Calculations on a shorted capacitor of polar (Pca21) HfO2 (001) between Mo(110) electrodes (8 cation planes thick, bcc Mo strained to fit the film, abrupt single-domain model, polarization counted from cubic fluorite, with 1 O added for each outermost cation at its top interface, polarized away from the top interface) with TASK on r2SCAN+rVV10 geometries (remark: not checked against measurements) yield a top-interface n-type SBH change from its stoichiometric value of 0.51 eV.

Calculations on AlCl2(ads) → AlCl(ads) + Cl(ads) on RuAl(110) with mixed Al/Ru termination with r2SCAN+rVV10//rev-vdW-DF2 (remark: this method puts whole depositions too far uphill; the slab's lower magnetic state isn't used) yield a reaction energy at infinite separation of the adsorbed species of -0.18 eV.

With r²SCAN, we obtain for a Ga atom (with a share of the trapped electrons; neighbours O at 1.87, 1.89 and 1.95 Å; nearest metal Ga at 2.43 Å; 1.6 Å from the defect) at an O vacancy holding one H (charge -1; as H on metal; the missing O was bonded to 3 Ga and 1 Zn; nearest metals Ga at 1.6 Å, Ga at 1.7 Å, Ga at 2.3 Å, Zn at 2.6 Å and Ga at 3.4 Å) in amorphous Ga-Zn oxide (Ga:Zn = 5:1) (remark: such values missed their lab check; a learned potential made the glass; metals trap two of the electrons) a NQCC C_Q for Ga-71 of 27.3 MHz and an asymmetry parameter η of the electric field gradient tensor of 0.48.

With PBE0-D3(BJ) on r2SCAN+rVV10 geometries, we obtain for the reaction Si-Si + HBr → Si-Br + H-Si of one molecule with one Si-Si bond in amorphous SiOₓ with x = 1.75 (modelled as Si40O70) (at one 2.37 Å bond picked for a low transition state, with the attacked Si bonded to 3 O and 1 Si, and the leaving Si to 3 O and 1 Si at angles of 107°, 110° and 112° to the bond) (remark: the glass is a bond-switching model) a calculated band gap at Γ of the host cell before the molecule is added of 6.54 eV, a calculated zone-centre energy gap of the cell before the neighbouring molecule reacts of 6.55 eV, a calculated band gap Eg at Γ for the transition structure of 5.95 eV and a calculated band gap Eg of the simulation cell (Γ point, product) of 6.72 eV.

With ωB97X-D3(BJ), we obtain for the gas-phase reaction RuH2(PF3)4 + HCl → RuHCl(PF3)4 + H2 a reaction entropy change ΔS at 298 K and a pressure of 1 bar of -28.0 J/(mol K) and a ΣZPE(products) − ΣZPE(reactants) of -6.3 kJ/mol.

Calculations on a C atom (bonded to 3 H and N; one of 4 alike) of intact adsorbed Hf(NEtMe)4 on hydroxylated m-ZrO2(-111) slab with 4.5 bridge-bonded OH per nm² of surface (areal coverage of 0.75 per square nanometer) with HSE06 ΔSCF on r2SCAN+rVV10 geometries (remark: its lab check passed, but had no case like this; at best metastable, as a reacted form is lower; a bond of the surface opens) yield a binding energy Eb of the carbon 1s level with respect to the vacuum level of the surface without adsorbates (calibrated to one measured line) of 289.60 eV.

With r2SCAN+rVV10, we obtain for a Cl atom (bonded to Si; one of 3 alike) of intact adsorbed Si2Cl6 on bare, unpassivated (-111) surface of the monoclinic polymorph of HfO2 (areal coverage of 0.76 per square nanometer) (remark: at best metastable, as a reacted form is lower) a Cl–Si bond length of 2.04 Å and a height h above the top non-H atom of the adsorbate-free slab of 4.2 Å.

With r²SCAN, we obtain for an In atom dissolved interstitially in amorphous La2O3 (defect charge +1, ensemble average over cells) (remark: a learned potential made the glass) a Bader charge of In at the start of migration of 0.66 e, a M_tot (initial state of migration) of 0.0 μ_B, a d_min(In–X), X = any atom, migration initial state of 2.18 Å and an E_strain of the glass (initial state of migration) of -0.43 eV.

Calculations on gaseous MnCl(CO)5 (name: pentacarbonylchloromanganese) with G0W0@ωB97X-D3(BJ)//ωB97X-D3(BJ) (remark: not checked against measurements) yield an electron binding energy of occupied level 1, numbered downward from the highest with degenerate levels taken together of 9.0 eV, an electron binding energy of occupied level 2, numbered downward from the highest with degenerate levels taken together of 9.4 eV, an electron binding energy of occupied level 3, numbered downward from the highest with degenerate levels taken together of 10.3 eV, an electron binding energy of occupied level 4, numbered downward from the highest with degenerate levels taken together of 11.0 eV, an electron binding energy of occupied level 5, numbered downward from the highest with degenerate levels taken together of 15.0 eV and an electron binding energy of occupied level 6, numbered downward from the highest with degenerate levels taken together of 15.3 eV.

Calculations on the gas-phase ligand exchange Ta(N(CH3)2)5 + AlH(CH3)2 → TaH(N(CH3)2)4 + Al(N(CH3)2)(CH3)2 with ωB97X-D3(BJ) yield an entropy of the singlet transition state for step 2 of 2 relative to the separated reactants at 298 K and 1 bar of -231.2 J/(mol K) and a ΔE_ZPE (separated reactants → transition state of singlet step 2 of 2) of 20.0 kJ/mol.

With ωB97M-V//ωB97X-D3(BJ), we obtain for the silylation channel of the gas-phase VCl4 + SiH2Cl2 reaction leading to V(SiHCl2)Cl3 + HCl (remark: not checked against measurements) a reaction enthalpy ΔHr (298 K) of 91.7 kJ/mol, a reaction free energy ΔG at 100 °C and 1 bar of 93.2 kJ/mol, a reaction free energy ΔG at 200 °C and 1 bar of 94.7 kJ/mol, a reaction free energy ΔG at 300 °C and 1 bar of 96.1 kJ/mol and a reaction free energy ΔG at 400 °C and 1 bar of 97.7 kJ/mol.

Calculations on C migration by the interstitial mechanism in Si2N2O [Cmc21] (path: the lowest for long-range travel along one line, charge -2) with r²SCAN (remark: a rival form or path lies close; not checked against measurements) yield a migration volume (positive if pressure raises the barrier) of -3.2 Å3, a strain derivative of the migration barrier for biaxial strain in the (001) plane (tensile positive) of 102 meV/% and a dE_m/dε (uniaxial stress ∥ [100], tensile ε > 0) of 39 meV/%.